First-principles data

r2SCAN-D4/SMD//B3LYP-D4 gives the cleavage of the Si–Ge bond by aqueous F⁻ in the Si(GeH3)(SiH3)(OH)-GeH3 cluster model of SiGe (explicit solvation by 3 further H2O, 1 mol dm⁻³ etchant, by an associative mechanism) (remark: this method missed its lab check; the vibrations don't confirm a saddle) a free energy of the Si–F bond-forming transition state TS1 relative to the isolated reactants at 25 °C of 34.6 kJ mol⁻¹. ωB97M-V/C-PCM//B3LYP-D4 predicts that the aqueous cleavage of the Si-P bond of SiF3-PH2 (a cluster model of phosphorus-doped silicon) by F⁻ (explicit solvation by 3 further H2O, 1 mol dm⁻³ etchant, by an associative mechanism) (remark: this method missed its lab check; no saddle was found, so a constrained structure stands in for it; in ωB97M-V/SMD it lies below a neighboring minimum, so is no barrier from that side) has a free energy of the Si–F bond-forming transition state TS1 relative to the isolated reactants at 25 °C of 42.5 kJ mol⁻¹. DLPNO-CCSD(T)/CBS//B3LYP-D4 plus ωB97M-V/SMD solvation predicts that the aqueous cleavage of the Si-Si bond of SiH2(SiH3)-SiH3 (a cluster model of silicon) by OH⁻ (1 further explicit water, etchant at 1 mol/L, associative path) (remark: this method missed its lab check; the vibrations don't confirm a saddle; with so few waters the separated reactants lie too high, so the etchant seems too reactive) has a free energy of the Si–O bond-forming transition state TS1 relative to the isolated reactants at 25 °C of 38.5 kJ mol⁻¹. ωB97M-V/C-PCM//B3LYP-D4 gives HCl etching of the In-O bond of the In(OH)2(H2O)-OGa(OH)2(H2O) cluster (model of an In, Ga, Zn or Sn oxide, e.g. IGZO or ITO) in water (1 M pre-complexed etchant, +3 explicit H2O, new metal-ligand bond forms first) (remark: this method missed its lab check; includes the metal's uptake of water; the metal may hold too few waters; forms with a further bridge, which can be much lower, were left out) a free energy of the In–Cl bond-forming transition state TS1 relative to the isolated reactants at 25 °C of -97.9 kJ mol⁻¹ and a free energy of the product complex with respect to the isolated reactants at 25 °C of -111.9 kJ mol⁻¹.